At the PBE+D3(BJ) level, Ga2 Se1 Te1 (P-3m1) (ε_biax = +2.4% in the (0001) plane) shows an out-of-plane strain ε⊥ for the (0001) orientation of -1.647 %. At the SevenNet-0 (machine-learned potential) level, Mg1 O2 Zn1 (Cm) (+4.5% uniaxial strain parallel to [001]) shows a cell volume per atom of 12 Å³ per atom. According to PET-OMat-S (machine-learned potential), Fe1 Ni1 (Cm) (ε_biax = +1% in the (001) plane) has a strain energy per atom of 1.517 meV/atom and a mean biaxial stress (tension positive) of 2.120 GPa. At the hybrid DFT (HSE06) level, Cd1 Mn1 S2 (Cm) shows a max. atomic spin moment ms of 4.410 μ_B.